- chalcopyrite ZnSiN2, -2% biaxial strain in the (110) plane: r²SCAN relative change in the (110) interplanar spacing 1.319 %
- FeGe2 [I4/mcm], +2.4% biaxial strain in the (110) plane: r²SCAN relative change in the (110) interplanar spacing -0.783 %
- Hf3Si2 [P4/mbm], -3% biaxial strain in the (110) plane: r²SCAN relative change in the (110) interplanar spacing 2.153 %
- AlB2N3 [I-4m2], +2.25% biaxial strain in the (110) plane: r²SCAN relative change in the (110) interplanar spacing -1.674 %
- ZrWCoSi2 [I-4m2], -1.5% biaxial strain in the (110) plane: r²SCAN relative change in the (110) interplanar spacing 1.096 %
- Be2SnSiAs4 [I-4], +0.8% biaxial strain in the (110) plane: HSE06 relative change in the (110) interplanar spacing -0.352 %
- Ni3Sn [I4/mmm], -1% biaxial strain in the (110) plane: r²SCAN relative change in the (110) interplanar spacing 1.054 %
- Sn3GeO8 [P-4m2], +2% biaxial strain in the (110) plane: r²SCAN relative change in the (110) interplanar spacing -2.236 %
- AgNi2AlO4 [I-42m], -1.2% biaxial strain in the (110) plane: r²SCAN relative change in the (110) interplanar spacing 4.314 %
- RbKLi2Se2 [P4mm], +3% biaxial strain in the (110) plane: r²SCAN relative change in the (110) interplanar spacing -1.151 %
- AgBiOSe [P4/nmm], -1.5% biaxial strain in the (110) plane: HSE06 relative change in the (110) interplanar spacing 1.010 %
- BaAuIn3 [I4mm], -2% biaxial strain in the (110) plane: r²SCAN relative change in the (110) interplanar spacing 2.048 %
- Bi2O2Se [I4/mmm], +1.5% biaxial strain in the (110) plane: PBEsol relative change in the (110) interplanar spacing -0.841 %
- B2NP [P-4m2], +2.4% biaxial strain in the (110) plane: r²SCAN relative change in the (110) interplanar spacing -1.012 %
- SrMgZnGa2 [I-4m2], -0.75% biaxial strain in the (110) plane: r²SCAN relative change in the (110) interplanar spacing 0.502 %
- Ra2AuInO4 [P4/mmm], -0.75% biaxial strain in the (110) plane: HSE06 relative change in the (110) interplanar spacing 0.520 %
- CuAu-ordered CuInS2 [P-4m2], +3% biaxial strain in the (110) plane: HSE06 relative change in the (110) interplanar spacing -3.902 %
- GeS2 [I-42d], +1.2% biaxial strain in the (110) plane: HSE06 relative change in the (110) interplanar spacing -1.083 %
- NbIrCo2 [P4/mmm], -1.6% biaxial strain in the (110) plane: r²SCAN relative change in the (110) interplanar spacing 1.051 %
- Ba2IrO4 [I4/mmm], -1% biaxial strain in the (110) plane: r²SCAN relative change in the (110) interplanar spacing 0.765 %
- chalcopyrite ZnSnSb2, +1.5% biaxial strain in the (110) plane: r²SCAN relative change in the (110) interplanar spacing -0.839 %
- Pb4SeTe3 [P4/mmm], -3% biaxial strain in the (110) plane: HSE06 relative change in the (110) interplanar spacing 0.355 %
- stannite Cu2MnSnS4 [I-42m], +1.5% biaxial strain in the (110) plane: r²SCAN relative change in the (110) interplanar spacing -1.222 %
- Mn2CoAl [F-43m], -1.5% biaxial strain in the (110) plane: r²SCAN relative change in the (110) interplanar spacing 1.000 %
- MgZn2O3 [I-4m2], -2.25% biaxial strain in the (110) plane: r²SCAN relative change in the (110) interplanar spacing 3.220 %
- Ti4PtLi [P4/mmm], -0.8% biaxial strain in the (110) plane: r²SCAN relative change in the (110) interplanar spacing 0.549 %
- chalcopyrite AgGaS2, +1.5% biaxial strain in the (110) plane: HSE06 relative change in the (110) interplanar spacing -1.268 %
- Rb2SeBr4 [I4/mmm], +1% biaxial strain in the (110) plane: r²SCAN relative change in the (110) interplanar spacing -0.756 %
- Ba3In2O6 [I4/mmm], +2% biaxial strain in the (110) plane: r²SCAN relative change in the (110) interplanar spacing -1.161 %
- α-PbO, +1.5% biaxial strain in the (110) plane: r2SCAN+rVV10 relative change in the (110) interplanar spacing -0.283 %
- CaPtN [P4_2/mmc], +3% biaxial strain in the (110) plane: r²SCAN relative change in the (110) interplanar spacing -2.876 %
- NbAs [I4_1md], -2% biaxial strain in the (110) plane: r²SCAN relative change in the (110) interplanar spacing 0.879 %